Simulation summary

| crystal | case | functional | remark | energy relative to the wurtzite phase [meV per formula unit] |
|---|---|---|---|---|
| rock salt ZnO with Na on 25% of the cation sites and In on 25% of the cation sites | stress-free, one quasi-random Zn24Na12In12O48 cell | r2SCAN meta-GGA | the same calculation in r2SCAN+rVV10 missed its lab check | -102.8 |
| rock salt GaN with Mg on 12.5% of the cation sites and Sn on 12.5% of the cation sites | stress-free, one quasi-random Ga36Mg6Sn6N48 cell | HSE06 on r2SCAN+rVV10 geometries | the same calculation in r2SCAN+rVV10 missed its lab check | 690.2 |
| Ga/Gd co-doped zinc-blende AlN (12.5% Ga and 12.5% Gd, as fractions of cation sites) | zero stress, one Al36Ga6Gd6N48 special quasirandom structure (SQS) | r2SCAN meta-GGA | not checked against measurements | 41.4 |
| layered hexagonal GaN co-doped with 8.33 cat% Be and 8.33 cat% Ti, held flat | zero stress, one Ga40Be4Ti4N48 special quasirandom structure (SQS) | HSE06 on r2SCAN+rVV10 geometries | not checked against measurements | 373.2 |
| rock salt AlN with Zn on 8.33% of the cation sites and Ge on 8.33% of the cation sites | stress-free, one quasi-random Al40Zn4Ge4N48 cell | r2SCAN+rVV10 | this method missed its lab check | 395.3 |
| layered hexagonal (held flat) AlN with Mg on 12.5% of the cation sites and Zr on 12.5% of the cation sites, with the dopants filling whole columns along c | Al36Mg6Zr6N48 supercell, zero stress | HSE06 on r2SCAN+rVV10 geometries | not checked against measurements | 149.5 |
| layered hexagonal Zn0.67Mg0.33O (layers constrained to be planar) doped with 4.17% Li on the cation sublattice and charge-compensated by 2.08% vacancies on the O sublattice | zero stress, one Zn30Mg16Li2O47 special quasirandom structure (SQS) | DFT (PBEsol) | not checked against measurements | 38.6 |
| Zn0.67Mg0.33O in the NaCl (B1) structure with 8.33% gallium on the metal sites and compensating metal vacancies on 4.17% of them | zero stress, one Zn26Mg16Ga4O48 special quasirandom structure (SQS) | DFT-LDA | the same calculation in r2SCAN+rVV10 missed its lab check | -8.1 |
| vacancy-compensated layered hexagonal Al0.75Sc0.25N held flat, 2.08% of the cation sublattice and 2.08% of the N sublattice vacant | zero stress, one Al35Sc12N47 special quasirandom structure (SQS) | r2SCAN meta-GGA | not checked against measurements | 93.0 |
| Be/Hf co-doped zinc-blende GaN (8.33% Be and 8.33% Hf, as fractions of cation sites) | zero stress, one Ga40Be4Hf4N48 special quasirandom structure (SQS) | DFT-LDA | not checked against measurements | 3.8 |
| layered hexagonal (held flat) AlN with As on 4.17% of the anion sites | stress-free, Al48N46As2 cell | r2SCAN+rVV10 | not checked against measurements | 290.0 |
| layered hexagonal (held flat) AlN with B on 8.33% of the cation sites and Gd on 8.33% of the cation sites | stress-free, one quasi-random Al40B4Gd4N48 cell | r2SCAN meta-GGA | not checked against measurements | 290.7 |
| Li/Ta co-doped zinc-blende GaN (4.17% Li and 4.17% Ta, as fractions of cation sites) | zero stress, one Ga44Li2Ta2N48 special quasirandom structure (SQS) | r2SCAN meta-GGA | not checked against measurements | 46.0 |
| rock salt AlN with Li on 4.17% of the cation sites and Si on 8.33% of the cation sites | stress-free, one quasi-random Al42Si4Li2N48 cell | r2SCAN meta-GGA | the same calculation in r2SCAN+rVV10 missed its lab check | 371.4 |
| B1-phase ZnS with Mg occupying 41.7% of cation sites | zero stress, one Zn28Mg20S48 special quasirandom structure (SQS) | DFT-LDA | the same calculation in r2SCAN+rVV10 missed its lab check | 251.4 |
| layered hexagonal AlN co-doped with 8.33 cat% In and 8.33 cat% Y, held flat | zero stress, one Al40In4Y4N48 special quasirandom structure (SQS) | HSE06 on r2SCAN+rVV10 geometries | not checked against measurements | 260.5 |